Simulation summary

monoclinic HfO2 [P21/c] / PBEsol / energy of formation: -3.65 eV/atom; vs lab value: formation enthalpy = -1144.7 kJ/mol, or -3.9547 eV/atom (monoclinic, 298 K)
Nb2SSe7W2 [P3m1] / LDA / energy of formation: -0.76 eV/atom
GeO8Zr3 [P4/mmm] / r2SCAN / energy of formation: -2.97 eV/atom
HgPdO2 [Pmna] / PBEsol (remark: doubtful: it includes the strain energy of another functional's geometry) / energy of formation: -0.40 eV/atom
Cu5Ta3 [P-6m2] / PBEsol / energy of formation: 0.36 eV/atom
C8GeSi7 [R3m] / PBEsol (remark: doubtful: it includes the strain energy of another functional's geometry) / energy of formation: -0.14 eV/atom
WSe3 [P-421m] / PBE / energy of formation: -0.02 eV/atom
GeO8Si3 [P312], P312 order with 38% unlike pairs / PBE (remark: doubtful: it includes the strain energy of another functional's geometry) / energy of formation: -2.49 eV/atom
Al2As2GaP [Imm2] / PBE / energy of formation: -0.47 eV/atom
TiMoC [P3m1] / PBEsol / energy of formation: -0.51 eV/atom
HfN3SnTi [P3m1] / PBEsol (remark: doubtful: it includes the strain energy of another functional's geometry) / energy of formation: -1.14 eV/atom
Cs2F6MnZn [P4/mmm] / PBE+U / energy of formation: -2.88 eV/atom
Cl6HfZr [P312] / r2SCAN+rVV10 (remark: doubtful: it includes the strain energy of another functional's geometry) / energy of formation: -2.00 eV/atom
AlAs5Ga5P [P3m1] / PBE / energy of formation: -0.36 eV/atom
AlAs3Ga2 [P-4m2], P-4m2 order with 44% unlike pairs / MACE-MPA-0+D3(BJ) (machine-learned potential) / energy of formation: -0.36 eV/atom
Cd5HgTe6 [C2/m] / PW91 (remark: doubtful: it includes the strain energy of another functional's geometry) / energy of formation: -0.25 eV/atom